Simulation summary

We ran r2SCAN ΔSCF on r2SCAN+rVV10 geometries on a surface O atom (bonded to H and 2 La, and to Hf of the adsorbate; 0.2 Å above the adsorbate-free surface's top heavy atom) beside the adsorbed product of the step O-Hf(NEtMe)3* + H2O → O-Hf(NEtMe)2(OH)* + HNEtMe (earlier: Hf(NEtMe)4 binds at O-H and loses NEtMe as HNEtMe) on hydroxylated hexagonal La2O3(0001), with 10.0 OH per nm² (coverage 0.83 per nm²) (remark: its lab check passed, but had no case like this; one of several forms of this termination; the surface is metastable, as it has a lower form; the substrate's O line converged slowly; the product may have lower forms; a little less sure, as it converged slowly) and found that its O 1s BE shift from the substrate signal is 3.02 eV and its relaxation contribution to the O 1s chemical shift with respect to the substrate peak is 1.33 eV.

We ran DFT (r2SCAN) on N on O's site near the interface of amorphous HfO2 on amorphous InGa3Zn2O8 (0.6 Å into the amorphous InGa3Zn2O8 from interface 1, at a site bonded to 1 Ga + 1 Hf + 1 Zn) (remark: one site in one model; shallow levels aren't counted; includes a wider rearrangement of the stack; a more oxidized form may be more stable) and found that its q(EF = E_VBM), a-InGa3Zn2O8 is 5 e and its equilibrium charge state at EF = EC in a-InGa3Zn2O8 is 2 e.

When a nitrogen interstitial next to an aluminum-site vacancy in AlHf [#63] (in a hole beside the vacant site) is calculated with DFT (r2SCAN) (remark: not checked against measurements), the formation energy relative to that of off-center N on Al's site is -0.41 eV.

We ran HSE06 on r2SCAN+rVV10 geometries on NbOI2-type monolayer NbOI2 (uniaxially strained by +4% along the M–O chains, halogen-bridged direction fixed, relaxation started from a polar structure) (remark: not checked against measurements) and found that its calculated energy band gap is 2.12 eV.